Relaxed structures from a DFT study of the reaction H2* → 2 H* on Al-terminated θ-CuAl2(001) precovered with 7.5 I per nm²

They can include metastable forms and reference structures, such as a clean host or a free molecule. Learned potentials proposed many of the starting structures, and made any amorphous part.

A slab (Al64Cu24I11), relaxed in rev-vdW-DF2 with the first 48 atoms held:
99
Lattice="12.0884 0 0 0 12.0884 0 0 0 25" pbc="T T F"
Al 3.979 0.957 6
Al 10.023 0.957 6
Al 0.957 2.065 6
Al 7.001 2.065 6
Al 5.088 3.979 6
Al 11.132 3.979 6
Al 2.065 5.088 6
Al 8.11 5.088 6
Al 3.979 7.001 6
Al 10.023 7.001 6
Al 0.957 8.11 6
Al 7.001 8.11 6
Al 5.088 10.023 6
Al 11.132 10.023 6
Al 2.065 11.132 6
Al 8.11 11.132 6
Cu 0 0 7.218
Cu 6.044 0 7.218
Cu 3.022 3.022 7.218
Cu 9.066 3.022 7.218
Cu 0 6.044 7.218
Cu 6.044 6.044 7.218
Cu 3.022 9.066 7.218
Cu 9.066 9.066 7.218
Al 2.065 0.957 8.435
Al 8.11 0.957 8.435
Al 5.088 2.065 8.435
Al 11.132 2.065 8.435
Al 0.957 3.979 8.435
Al 7.001 3.979 8.435
Al 3.979 5.088 8.435
Al 10.023 5.088 8.435
Al 2.065 7.001 8.435
Al 8.11 7.001 8.435
Al 5.088 8.11 8.435
Al 11.132 8.11 8.435
Al 0.957 10.023 8.435
Al 7.001 10.023 8.435
Al 3.979 11.132 8.435
Al 10.023 11.132 8.435
Cu 0 0 9.653
Cu 6.044 0 9.653
Cu 3.022 3.022 9.653
Cu 9.066 3.022 9.653
Cu 0 6.044 9.653
Cu 6.044 6.044 9.653
Cu 3.022 9.066 9.653
Cu 9.066 9.066 9.653
Al 11.185 3.918 10.735
Al 8.111 5.077 10.718
Al 10.037 7.009 10.687
Al 6.957 8.158 10.741
Al 10.069 0.94 10.831
Al 5.166 3.939 10.797
Al 3.938 7.006 10.823
Al 0.914 8.096 10.784
Al 2.073 11.143 10.782
Al 3.951 0.955 10.857
Al 0.969 2.039 10.859
Al 7.029 2.084 10.852
Al 2.031 5.079 10.87
Al 11.13 9.961 10.872
Al 5.076 10.072 10.861
Al 8.116 11.1 10.902
Cu 3.04 3.062 12.143
Cu 9.176 3.054 12.123
Cu 6.134 6.112 12.097
Cu 8.987 8.989 12.146
Cu 2.891 9.123 12.138
Cu 6.062 0.072 12.168
Cu 12.046 5.911 12.156
Cu 0.079 11.985 12.175
Al 8.262 0.925 13.005
Al 4.012 5.179 12.97
Al 5.054 8.272 13.02
Al 10.101 11.048 13.196
Al 2.095 1.049 13.306
Al 10.038 7.002 13.315
Al 4.06 11.158 13.268
Al 11.159 1.787 13.406
Al 4.931 1.979 13.351
Al 7.98 4.897 13.401
Al 1.467 7.442 13.409
Al 1.17 4.015 13.488
Al 7.081 10.271 13.522
Al 10.622 4.392 13.631
Al 7.486 7.552 13.706
Al 1.447 10.496 13.651
I 6.452 3.448 15.061
I 3.661 7.006 15.12
I 11.534 7.979 15.237
I 5.252 10.525 15.624
I 8.95 10.713 15.624
I 3.451 1.617 15.674
I 11.464 1.236 15.913
I 1.4 4.57 16.038
I 9.792 4.558 16.105
I 7.197 7.294 16.29
I 1.693 10.379 16.265
